Simulation summary

r²SCAN run on HfNi6Sb in P4/mmm, No. 123, neutral antimony monovacancy, cell size N_atoms = 32 finished: mean outward shift of the defect site's first shell of neighbours = -0.070 Å, largest shift of a host atom = 0.076 Å
vdW-DF-cx run on Al3GaSb4 in Pmm2, No. 25, neutral antimony on the aluminum site (site 2 of 2), 32-atom supercell, elemental reference states (remark: doubtful: it includes the strain energy of another functional's geometry) finished: defect formation energy = 1.91 eV
HSEsol run on BCaRu in P4/nmm, No. 129, neutral boron monovacancy, cell size N_atoms = 24 finished: density of states within about 0.4 eV of the Fermi level = 0.521 states/eV per atom
PBEsol run on GaIn3N5Sc(11-20) surface in R3m, No. 160, 3.4 Å thick finished: theoretical smallest direct gap = 1.317 eV
BEEF-vdW run on MoRu2Ti3 in P4/mmm, No. 123 finished: density of states within about 0.2 eV of the Fermi level = 0.720 states/eV per atom
PBEsol run on Br3PbTl(110) surface in Cmcm, No. 63, 12.4 Å thick finished: surface energy = 0.20 J/m2
HISS run on Fe5Ir(100) surface in Cmmm, No. 65, 4.0 Å thick (remark: doubtful) finished: work function = 4.60 eV
optB88-vdW run on N3ScW(010) surface in P21/m, No. 11, 5.2 Å thick finished: ionization energy = 4.30 eV